## *Mo(CH2CHCH2)4 + *O → *Mo(CH2CHCH2)3(CH2CHCH) + *OH on Mo(110)
r²SCAN+rVV10//rev-vdW-DF2 results
remark: this method puts whole depositions too far uphill
reaction energy for separately adsorbed reactants and products: -3.50 eV

## the reaction acac* → CH3C(O)CHC(CH2)O* + H* on Si-terminated CoSi2(111), acac: acetylacetonate
optB88-vdW//rev-vdW-DF2 results
remark: not checked against measurements
reaction energy for separately adsorbed reactants and products: -0.32 eV

## bond scission of adsorbed RuH(PF2)(PF3) that gives Ru(PF2)(PF3)* and H* on ruthenium (0001)
RPBE//rev-vdW-DF2 results
remark: this method puts whole depositions too far uphill
reaction energy for separately adsorbed reactants and products: 0.02 eV

## clean TiN(100), reaction Ru(tmm)(CO)3 → Ru(tmm)(CO)2* + CO* (Ru(tmm)(CO)3 = tricarbonyl(trimethylenemethane)ruthenium) at a full inhibitor layer of pyrrole (bound by pyrrole → C4H4N* + ½ H2; 3.9 per nm²), slab cell with a surface area of 1.78 nm²
optB88-vdW//r²SCAN+rVV10 results
remark: not checked against measurements; the inhibitors move aside, over an unknown barrier
ΔE_rxn (separated reactants → adsorbed products): 0.41 eV

## *SiH3I → *SiH2I + *H on NbSi2(10-12) (Si-terminated)
rev-vdW-DF2 results
remark: not checked against measurements; a bond is so stretched that an adsorbate may be little more than its pieces
reaction energy for separately adsorbed reactants and products: -1.32 eV

## bond scission of adsorbed CH3CHC(O)CCHCHC that gives CH3CC(O)CCHCHC* and H* on iridium (111)
r²SCAN+rVV10//rev-vdW-DF2 results
remark: not checked against measurements
reaction energy for separately adsorbed reactants and products: -0.12 eV

## F-terminated Si(100)-(2×1) (one F per dimer atom), etch step F2(g) → F (on a further Si) + F (on the site's neighbour Si), with the surface's As-Si and Si-Si parted (the first reaction of F2 near the Si-Si back bond of (*Si)2(*SiF)SiF; doped with As; As in place of a subsurface Si, two bonds from the site), 1.18 nm² slab model
HSE06-D3(BJ)//r²SCAN+rVV10 results
remark: not checked against measurements; a state is metallic, and so sensitive to the k-mesh; for very heavy doping, and the dopant's effect is uncertain by about 0.1 eV; its electronic state is in doubt
energy change on forming the product from the separated reactants: -7.21 eV

## a-SiO2 with an OH site density of 4.1 sites/nm², reaction phenol → OPh* + H* (by O-H scission, opening one of the surface's Si-O bonds), slab cell with a surface area of 1.45 nm²
r²SCAN+rVV10 results
remark: not checked against measurements; one patch of a glass that a learned potential made; the slab has a lower form
ΔE_rxn (separated reactants → adsorbed products): -0.89 eV